Formula, System, Functional, Remark, Result
bare W(110), "reaction MoCl5 → MoCl4* + Cl* at a full inhibitor layer of p-toluidine (bound by toluidine → C7H8N* + ½ H2; 2.0 per nm²), 1.48 nm² cell", r²SCAN+rVV10, "the inhibitors move aside, over an unknown barrier", Mo–Cl distance between the reacting atoms in the transition state 2.89 Å; Mo–W distance between the reacting atoms in the transition state 3.45 Å; Cl–W distance between the reacting atoms in the transition state 2.41 Å
TiN(100) (clean surface), "reaction MoOCl4 → MoOCl3* + Cl* at a full inhibitor layer of acetylacetone (enol) (bound by Hacac → C5H7O2* + ½ H2; 3.4 per nm²), A = 1.78 nm² per cell", r²SCAN+rVV10, its electronic state is in doubt, Mo–Cl distance between the reacting atoms in the transition state 3.20 Å; Cl–Ti distance between the reacting atoms in the transition state 3.28 Å
clean Mo(110), "reaction MoCl5 → MoCl4* + Cl* at a full inhibitor layer of methanesulfonic acid (bound by MeSO3H → CH3SO3* + ½ H2; 5.9 per nm²), A = 1.54 nm² per cell", r²SCAN+rVV10, "the inhibitors move aside, over an unknown barrier", reacting Mo-Cl distance at the transition state (shorter of two) 2.72 Å; longer of the two reacting Mo-Cl distances at the TS 3.06 Å